Simulation summary

Rh5Mg2Ge in Pbam by r2SCAN → electrons per atom (filled shells, Rh 4d) 8.5, band centre from the Fermi level (filled shells, Rh 4d) -2.35 eV, electrons per atom (filled shells, Ge 4s) 1.4, band centre from the Fermi level (filled shells, Ge 4s) -9.54 eV, electrons per atom (filled shells, Ge 4p) 2.8, band centre from the Fermi level (filled shells, Ge 4p) -4.20 eV
BaFeCr2O8 in C2/m by r2SCAN+U → electrons per atom (filled shells, Ba 5p) 5.9, band centre from the valence band top (filled shells, Ba 5p) -12.30 eV, electrons per atom (filled shells, Fe 3d) 6.0, band centre from the valence band top (filled shells, Fe 3d) -4.20 eV, electrons per atom (filled shells, Cr 3d) 3.9, band centre from the valence band top (filled shells, Cr 3d) -5.63 eV